Task: estimate the LDA+U+SOC result for a (0001)-oriented surface of PuCl3 (P6_3/m, #176) (6.2-Å-thick slab).
Answer: electron affinity (EA) 3.95 eV

Q: What does r2SCAN meta-GGA give for a (010)-oriented surface of ordered Hg0.2Zn0.8S0.4Te0.6 (Cm, #8) (8.3-Å-thick slab)?
A: The surface energy is 0.25 J/m².

Q: What does LAK give for Y6NiGe2 (P-62m, #189) (remark: doubtful: it includes the strain energy of another functional's geometry)?
A: The formation energy is -0.45 eV per atom.

Q: What does WC give for a vanadium dopant on a Ti site in Ti4CrGa3 (I4/mmm, #139) (substituted fraction x = 1/16)?
A: The DOS near EF (about ±0.4 eV) is 0.760 states/eV per atom.